Simulation summary

[r2SCAN] As2 O8 Pb1 Pu1 (C2/m): spontaneous magnetization = 0.24 T
[r²SCAN shifted to the HSE06 gap] Mn1 P1 S3 (P2_1/c): refractive index extrapolated to infinite wavelength = 2.41, high-frequency relative permittivity = 5.81, refractive index at 589 nm = 2.53, static electronic birefringence = 0.138, birefringence at 589 nm = 0.152, νd = 15
[r2SCAN] Ca3 Ga2 Sn2 (Immm): second-order elastic constant C44 = 16.7 GPa, second-order elastic constant C55 = 33.2 GPa, second-order elastic constant C66 = 33.3 GPa
[r²SCAN+rVV10] Cl5 H1 Np1 (C2/c): Np magnetic moment = 2.82 μ_B